According to r2SCANh+SOC, MgZn3Se2Te2 in P3m1 (at 8 GPa) has a theoretical VBM–CBM gap of 1.83 eV. At the HSE06 hybrid DFT level, Al3AsPSb in No. 156 (remark: doubtful: it includes the strain energy of another functional's geometry) shows a ΔHf of -0.49 eV/atom. According to HSE06 hybrid DFT, P3PbSbSn2Zn in No. 1 (+1% biaxial strain in the (100) plane) has a theoretical VBM–CBM gap of 0.43 eV. According to vdW-DF2, Cl6F2HLa3 in No. 8 (remark: doubtful) has a directionally averaged hole effective mass (harmonic mean) of 4.657 m_e. At the DFT-LDA level, Cd2S3SeZn2 in No. 160 shows a V/N of 22.1 Å3/atom. At the DFT (PBEsol) level, CInTi2 MAX phase (+3.6% biaxial strain in the (10-10) plane, other dimensions held) shows a mean density of states in a window of roughly ±0.2 eV centred on EF of 0.330 states/eV per atom and a half-trace of the in-plane stress tensor (compression negative) of 10.12 GPa. At the PET-OMat-S (machine-learned potential) level, K3Rb3S2Se3Te in No. 146 (+0.75% uniaxial strain along [1-100]) shows a lowest zone-center optical phonon frequency (negative if imaginary) of 34.00 cm-1. According to HSE06 hybrid DFT, Cd3SeTe3Zn in No. 8 has a V/N of 32.1 Å3/atom. At the DFT (PBEsol) level, AsIn5N2P2 in No. 160 shows a ΔHf of 0.05 eV/atom. At the r2SCAN meta-GGA level, La2AgPt5Al4 in Cmmm shows a highest Γ-point phonon frequency of the simulation cell of 390.4 cm-1 and a formation energy referenced to the P6/mmm phases of LaAg3Al2 and LaPt3Al2 of 10.72 meV/atom. At the r2SCAN meta-GGA level, CsBe4P3 in P4/mmm (+1% uniaxial strain along [100]) shows a lowest zone-center optical phonon frequency (negative if imaginary) of 71.90 cm-1. According to PET-OMat-S (machine-learned potential), ScIn2BN4 in C2/m (remark: without LO-TO splitting) has a highest-frequency Γ mode without LO–TO splitting of 667 cm-1. At the DFT (PBEsol) level, HgNa2SSe3Sn in No. 1 shows a ΔHf of -0.62 eV/atom. At the HISS level, K2SnTe4Zn2 in No. 12 (remark: doubtful) shows an average electron effective mass of 0.30 m_e. At the mBEEF level, BaSSe2 in No. 113 (-3% uniaxial strain along [100]) shows a V/N of 29.4 Å3/atom. At the HISS+SOC level, Ge3Si3Sn2 in No. 6 shows a formation energy referenced to the R3m phases of SnGe3 and SnSi3 of 17.83 meV/atom. At the r2SCAN meta-GGA level, GaHf3Ni2 in No. 123 shows a mean density of states in a window of roughly ±0.2 eV centred on EF of 0.721 states/eV per atom, a Drude ħω_p (rms average over x, y and z) of 4.040 eV, an ab-plane unscreened plasma frequency of 4.217 eV, a Drude ħω_p (c-axis component) of 3.659 eV, a product of resistivity and electron mean free path, averaged over directions of 12.79 10⁻¹⁶ Ω m² and a basal-plane resistivity scaling figure of merit (ρ0λ) of 11.50 10⁻¹⁶ Ω m². At the DFT (PBEsol) level, NbIrRhPt in Pmmm shows a polycrystalline Poisson's ratio ν (Hill average) of 0.268, a longitudinal sound velocity vl (polycrystalline) of 5.667 km/s, a shear sound speed (polycrystalline) of 3.191 km/s and a Debye temperature from elastic wave velocities of 431.3 K. At the HSE06 hybrid DFT level, HgKLiTe in No. 216 shows a theoretical VBM–CBM gap of 1.70 eV. According to DFT (PBEsol), AsBiIn2 in No. 122 has a V/N of 32.7 Å3/atom. According to DFT (PBEsol), Cu2La2PSb in No. 187 (on the lattice of La2Pt2SbP) (remark: doubtful) has a bulk resistivity at room temperature of 109.3 uOhm cm. According to mBEEF, K2NaP in F-43m has a V/N of 27.2 Å3/atom. At the r2SCAN meta-GGA level, Cu4Ag4Ge in I4/mmm shows a V/N of 14.7 Å3/atom. At the DFT (PBEsol) level, Mg3Hf3Ir3In2Ga in Imm2 shows a compression modulus of 148 GPa. According to rMS-RPBEl, B6Ti2W in No. 166 has a mean density of states in a window of roughly ±0.2 eV centred on EF of 0.261 states/eV per atom. At the r2SCAN meta-GGA level, Ag2MgPbS4 in No. 111 shows a calculated density of 4.864 g cm⁻³, a mean distance to the closest neighbouring atom of 2.489 angstrom, a lattice constant a of 5.744 angstrom, a unit cell dimension c of 5.953 angstrom and a ⟨d⟩ from the Pb site to its 4 NNs of 2.548 angstrom. At the HSE06 hybrid DFT level, CrRh4CuGa2 in P4/mmm (at 2.5 GPa) shows a mean density of states in a window of roughly ±0.4 eV centred on EF of 0.266 states/eV per atom and a max. atomic spin moment ms of 3.013 μ_B. According to HSE06 hybrid DFT, Co4GaY in No. 216 (-3% uniaxial strain along [001]) has a V/N of 15.0 Å3/atom. At the DFT (PBEsol) level, BaO2Zn in No. 63 (+1% biaxial strain in the (010) plane) shows a strain energy of 1.424 meV/atom and a half-trace of the in-plane stress tensor (compression negative) of 1.672 GPa. According to r2SCAN meta-GGA, Se2Te5Zn7 in No. 160 has a directionally averaged hole effective mass (harmonic mean) of 0.280 m_e. At the HISS level, O9Sr3Ti2Zr in No. 164 shows a theoretical VBM–CBM gap of 4.51 eV. At the GW (G0W0@r2SCAN) level, Br4GaHg in No. 2 shows a theoretical VBM–CBM gap of 4.32 eV.